Mg3CdTe4 (P-43m, cubic), interstitial gold atom (Au_i), chemically ordered alloy, elemental reservoirs (Δμi = 0 for all species) / rev-vdW-DF2 with HSE06 band edges (remark: a lower state may be missing; not checked against measurements) / E_form (EF at midgap): 1.11 eV / favored charge state for the Fermi level at the gap center: 1 e
Ge(111), with one H on each top Ge atom, after replacing 7.2 H per nm² by Cl, 1.25 nm² cell / r2SCAN+rVV10 / number of cleaved back bonds in the supercell: 0
hafnium silicate (I4_1/amd, tetragonal), substitutional boron impurity at the silicon site (BSi), overall spin moment 2 μB when the defect charge is +1, 1 μB when it is 0 / HSE06 (remark: the same atoms are lower as another defect) / mass-weighted displacement ΔQ between charge states +1 and 0: 3.09 amu^½ Å / maximum displacement of any atom between the q = +1 and q = 0 geometries: 0.19 angstrom
SiO2/Si0.5Ge0.5(001) system with the in-plane lattice parameter fixed to that of Si, Si atom (bonded to 3 O at 1.62 to 1.65 Å and 1 Si at 2.58 Å; 1.3 Å from the defect's centre; 1.2 Å into the amorphous SiO2 from the interface) at an O vacancy (charge 0; 0.7 Å into the amorphous SiO2 from the interface) in a stack / HSE06 ΔSCF (remark: atoms' shifts narrowly missed their lab check; one small model of the interface; the alloy is an ordered stand-in; the frozen core made Si's shifts 12% too large in test molecules; includes this model's interface dipole) / Si 2p core-level shift relative to the mean binding energy inside defect-free Si0.5Ge0.5: 2.93 eV
amorphous In-Ga-Zn-O (In:Ga:Zn = 1:4:1), In atom (bonded to 4 O; 3.16 Å from the defect) at interstitial H (charge +1; as a hydroxyl; nearest metals Ga at 2.4 Å, Ga at 2.4 Å, Ga at 2.8 Å, Zn at 3.0 Å and Ga at 3.1 Å) / r2SCAN (remark: not checked against measurements; a learned potential made the glass; without the cell's charged background, about 0.2 eV higher per unit of positive charge; with the core hole its sign may differ) / In 1s binding energy shift without final-state effects, relative to the In average in the defect-free film: 0.69 eV / ΔEB(In 1s, initial state) with respect to the same site in the defect-free cell: 0.02 eV
anatase TiO2 with 2 W_Ti + 1 Ti vacancy per 16 f.u., minimum-energy configuration among those examined, no residual stress, sp. gr. C2, anatase parent-cell axes (a ≤ b), monodomain at constant strain and 0 K / LDA (remark: the same calculation in r2SCAN+rVV10 missed its lab check) / average static dielectric constant: 42.7 / static dielectric constant along a: 52.5 / static εr along b: 52.5 / c-axis static dielectric constant: 23.3
alpha-quartz silica (P3_221, trigonal), lithium-zirconium pair (Li_i–Zr_Si), overall spin moment 1 μB when the defect charge is 0, 0 μB when it is -1 / HSE06 / mass-weighted displacement ΔQ between charge states 0 and -1: 10.55 amu^½ Å / maximum displacement of any atom between the q = 0 and q = -1 geometries: 1.58 angstrom
AlH(CH3)2* → AlH(CH3)* + CH3* over Al3Sc(111) terminated by Al and Sc, CH3 precoverage 8.6 nm⁻², slab area 1.16 × 10⁻¹⁴ cm² per cell / rev-vdW-DF2 (remark: this method missed its lab check on clean surfaces' barriers; the layer rearranges into a higher form than its reference, and a lower one may exist) / activation energy of the reverse reaction from the separately adsorbed products: 0.46 eV
m-hafnium oxide, sulfur-magnesium pair (SO–MgHf), charge -1, spin 1/2, on the O site with 3 Hf at a mean 2.08 Å, about C1 symmetry, nucleus: O with 2 Hf at 2.05 Å, 1 Mg at 2.21 Å and 1 S at 2.31 Å, 2.31 Å from the atom with the most spin / r2SCAN on HSE06 geometries (remark: this charge is never the stable one; in a test radical the isotropic part was over 25% off the all-electron value) / isotropic ¹⁷O hyperfine constant A_iso: -88.7 MHz / axial component of the ¹⁷O hyperfine tensor, (A∥ − A_iso)/2: -53.8 MHz
(2×1) Si0.5Ge0.5(100) with one hydrogen atom chemisorbed on each atom of the surface dimers, etch step H2O2(g) → H2O (near the surface, with no covalent bond to it) + O (on a further Ge and a further Si), with the surface's Ge-Si parted (the first reaction of H2O2 near the Ge-Si dimer bond of (*Ge)(*Si)(*SiH)GeH), at a site with one Ge that starts bonded to H at 1.54, Si at 2.40, Si at 2.46 and Ge at 2.44 Å, 1.22 nm² cell / rev-vdW-DF2//r2SCAN+rVV10 (remark: not checked against measurements; one random arrangement of the alloy) / reaction energy from separated reactants to product: -4.44 eV
Ta2AlC (P63/mmc), Zn migration by the vacancy mechanism, on Al's site, paired with a vacancy of Al / PBEsol on r2SCAN geometries (remark: the same calculation in r2SCAN missed its lab check) / Ea for diffusion at constant cv: 0.73 eV
Si2H6* dissociation to SiH3SiH2* and H* on the Ni/Si-terminated NiSi(111) surface at a preadsorbed PF3 coverage of 2.6 nm⁻², slab area 1.16 × 10⁻¹⁴ cm² per cell / RPBE//rev-vdW-DF2 (remark: the layer rearranges into a higher form than its reference, and a lower one may exist; it binds differently on the clean surface; the clean surface's value is doubtful) / transition-state energy relative to that on the clean surface, both referenced to the gas phase: 0.91 eV
dissociation of Ni(CH3N(CH2)CH2CH2N(CH3)CH3)* into Ni* and CH3N(CH2)CH2CH2N(CH3)CH3* on Al-terminated Ni2Al3(10-11) / harmonic transition-state theory on optB88-vdW//rev-vdW-DF2 (remark: the same calculation in rev-vdW-DF2 missed its lab check on barriers; the surface itself rearranges; a lower minimum than the products' lies just after the saddle) / log10 kb (s⁻¹ per site, unit coverages) at 300 °C: 3.3
restructured, hydroxylated tetragonal-phase SrTiO3(001) slab, SrO-terminated, with OH bridging pairs of Sr and lattice OH, 5.0 OH per square nanometre swapped for Cl, periodic surface cell, 1.21 nm² in area / rev-vdW-DF2//r2SCAN+rVV10 (remark: a rebuilt layer, which a real surface needn't reach) / vacuum potential energy step change from the unmodified surface, relative to the deep-slab potential: 1.69 eV
rupture of the Si–N linkage of Si(CH3)(NH2)2-NHSiH3 (a molecular model of SiCN) on attack by HF together with HCl in water, 3 extra explicit H2O, [preassociated etchant] = 1 M, associative mechanism / ωB97M-V/C-PCM//B3LYP-D4 (remark: this method missed its lab check) / Gibbs free energy of association of the separated reactants into the reactant complex at 25 °C: -38.2 kJ mol⁻¹ / ΔG‡(TS1) vs. separated reactants (Si–F formation, 25 °C): -19.7 kJ mol⁻¹ / Gibbs energy change from the separated reactants to the first intermediate (adduct) at 25 °C: -111.9 kJ mol⁻¹ / ΔG of the second intermediate vs. separated reactants (adduct, 25 °C): -50.3 kJ mol⁻¹ / ΔG(INT3, adduct) vs. separated reactants at 25 °C: -85.3 kJ mol⁻¹ / free energy of the product complex with respect to the isolated reactants at 25 °C: -144.7 kJ mol⁻¹
adsorbate-free wurtzite-structure ZnO(10-10), ordered monolayer of the thiol C11H25NS (R-SH → RS* + H*, R = 11-aminoundecyl, H* on a surface anion), surface density 2.98 molecules per nm², 1 in each cell / BEEF-vdW on rev-vdW-DF2 geometries (remark: not checked against measurements) / average reaction energy per adsorbate (uncoated surface and gas as reference, negative = favourable): -2.40 eV
one Ar atom on free-standing monolayer 1H-WSe2 with one Se vacancy in the upper face, at the transition state for passing through / r2SCAN+rVV10 (remark: bonds of the sheet break open; new bonds form within the sheet) / maximum guest harmonic frequency in the rigid-sheet approximation: 344 1/cm / 2nd highest harmonic vibrational frequency of the guest (sheet fixed): 208 1/cm
amorphous In-Ga-Zn oxide (In:Ga:Zn = 1:2:1), O atom (bonded to 1 In, 2 Ga and 1 Zn at 1.91 to 2.44 Å), defect-free, quenched sample 6 / HSE06 on r2SCAN geometries (remark: such values missed their lab check; a learned potential made the glass) / ¹⁷O C_Q: -3.76 MHz
CH3C(O)CC(CH3)O(ads) on O-precovered Mo(110) with an O areal density of 11.4 × 10^14 cm⁻², slab area 1.75 × 10⁻¹⁴ cm² per cell / rev-vdW-DF2 (remark: the layer has a lower arrangement that the search missed) / sum of net atomic Bader charges over the adsorbate: -0.89 e / change in work function due to adsorption: -0.75 eV / wavenumber of the stiffest harmonic adsorbate mode: 3071 1/cm
transition state of the gas-phase addition Mo((CH3)3CN)2Cl2 + N2H4 → Mo((CH3)3CNH)((CH3)3CN)(NH2NH)Cl2, singlet PES / ωB97X-V / length of the H-N bond being cleaved: 1.29 angstrom / MBO(H–N) for the breaking bond: 0.44 / length of the forming Mo–N bond: 2.18 angstrom / forming-bond Mo-N Mayer BO: 1.00 / length of the forming H–N bond: 1.31 angstrom / forming-bond H-N Mayer BO: 0.43
amorphous oxide of In and Ga in the atomic ratio 1:5, H atom (neighbours Ga at 1.71 Å (which has 4 O), Ga at 1.74 Å (4 O); nearest O at 2.27 and 2.34 Å) at an O vacancy with one H 2.9 Å away (charge -1; as H on metal; the missing O was bonded to 4 Ga; the metals nearest to the vacant site are Ga at 1.4 Å, Ga at 1.5 Å, Ga at 2.4 Å, Ga at 3.5 Å and Ga at 3.8 Å) / HSE06 on r2SCAN geometries (remark: such values missed their lab check, which had only other elements; a learned potential made the glass; metals trap two of the electrons, and in HSE06 such forms are almost never as stable as charge +1) / quadrupolar coupling C_Q(²H): 0.049 MHz / asymmetry parameter η of the electric field gradient tensor: 0.85
the reactant complex of the gas-phase abstraction Rh(acac)(cod) + CH3 → Rh(cyclo[CH2CH2CHCHCH2CHCHCH])(acac) + CH4, doublet; acac: acetylacetonate, cod: 1,5-cyclooctadiene / r2SCAN-D4//ωB97X-D3(BJ) (remark: not checked against measurements) / H − H(separated reactants) at 298 K: -44.4 kJ mol⁻¹
an antiparallel bilayer of GaSe-type InTe in AbbA CbbC stacking, sites lettered from the bottom, anions in capitals / rev-vdW-DF2 (remark: not checked against measurements; sensitive to the choice of valence shells) / energy relative to AbbA BaaB stacking: -11.97 meV per unit cell / interlayer distance between facing atomic planes: 3.143 angstrom
one N2 molecule on free-standing pristine graphene, translocation transition state / r2SCAN+rVV10 (remark: bonds of the sheet break open; the gas bonds to the opening on its way, and may stay there) / max. atomic displacement (sheet): 1.17 angstrom / energy penalty for distortion of the host sheet: 13.83 eV / net spin magnetisation: 0.00 Bohr magnetons
2H-tungsten diselenide (P6_3/mmc, hexagonal), oxygen-chlorine pair (OSe–ClSe), 2H polytype, at the measured lattice, charge 0, Cs symmetry, local vibrational mode: the 2nd highest of 4 / r2SCAN / harmonic ¹⁶O → ¹⁸O isotope shift for the defect O atom: -27.4 1/cm
a shorted capacitor of polar (Pca21) Hf0.5Zr0.5O2 (001) between Si-ended CoSi2(001) electrodes, 8 cation planes thick, ordered alloy, fluorite-type CoSi2 strained to fit the film, abrupt single-domain model, polarization counted from cubic fluorite, with 1/2 O removed for each outermost cation at its top interface, polarized toward the top interface, planes counted from the interface that the polarization points away from / r2SCAN+rVV10 (remark: not checked against measurements; the electrode is strained by up to 5.1%) / DOS at the Fermi level in cation layer 1: 0.054 per eV per cation / DOS at the Fermi level in cation layer 2: 0.0058 per eV per cation / DOS at the Fermi level in cation layer 3: 0.00023 per eV per cation / DOS at the Fermi level in cation layer 4: 2e-05 per eV per cation / DOS at the Fermi level in cation layer 5: 9e-05 per eV per cation / DOS at the Fermi level in cation layer 6: 0.0012 per eV per cation
homogeneous gas reaction in which ReCl5 and SiH2I2 swap ligands to yield ReCl4I and SiH2ClI / ωB97M-V//ωB97X-D3(BJ) (ωB97X-V for some structures) / Eckart transmission coefficient for the highest-energy transition state at 100 °C: 1 / Eckart transmission coefficient for the highest-energy transition state at 200 °C: 1 / Eckart transmission coefficient for the highest-energy transition state at 300 °C: 1 / Eckart transmission coefficient for the highest-energy transition state at 400 °C: 1
a 3-atom Re cluster on Ir(111), lowest heaped or upright form / r2SCAN+rVV10 / shortest intracluster Re–Re distance: 2.33 angstrom / minimum distance to surface Ir atoms: 2.40 angstrom / cluster charge by Bader (QTAIM) partitioning: 0.92 e / net Hirshfeld spin moment of the cluster: 0.7 Bohr magnetons / adhesion energy relative to the free cluster frozen in its supported geometry (positive = bound): 10.43 eV
near-interface carbon interstitial in Al2O3/4H-SiC(0001), d = 4.4 Å on the 4H-SiC side of interface 1 with Al2O3, Si face (0001), bonding 1C+2Si (q = +2), 1C+3Si (q = -2) / TASK (remark: one site in one model; the same calculation in HSE06 missed its lab check) / (+2/+1) charge transition level above the VBM of 4H-SiC: 0.80 eV / (+1/0) charge transition level above the VBM of 4H-SiC: 1.35 eV / (0/-1) charge transition level above the VBM of 4H-SiC: 2.02 eV / (-1/-2) charge transition level above the VBM of 4H-SiC: 2.44 eV
MgZn7Se8 (F-43m, cubic), substitutional scandium impurity at the zinc site (ScZn), ordered alloy, 4b site with 4 Se nearest neighbors at an average distance of 2.47 Å, under the growth conditions most favorable for the defect, Δμ_Sc = -2.4 eV and Δμ_Zn = 0 eV relative to the elemental phases / r2SCAN with HSE06 band edges (remark: not checked against measurements) / defect formation energy at the valence band maximum (q = +1): -0.69 eV / defect formation energy at the valence band maximum (q = -1): 4.79 eV / E_form (EF at midgap): 0.56 eV
aqueous-phase reaction Si(OSiH3)3-OH + H2O (+ CH3COOH) breaking the Si-O bond (cluster model of SiO2), 3 extra explicit H2O, [etchant] = 1 M, associative pathway / LC-ωPBE-D3(BJ)/SMD//B3LYP-D4 (remark: this method missed its lab check) / ΔG‡ at 25 °C (maximum rise in G from the reactants or any prior minimum): 67.1 kJ mol⁻¹ / base-10 logarithm of the per-bond Eyring rate in s⁻¹ at 25 °C and an etchant concentration of 1 mol L⁻¹: 1.0
α-GeSe (Pnma), interstitial Ni / HSE06 (remark: a lower state may be missing; less sure for a partly filled d or f shell; this method missed its lab check) / (+2/+1) CTL above the VBM: 0.33 eV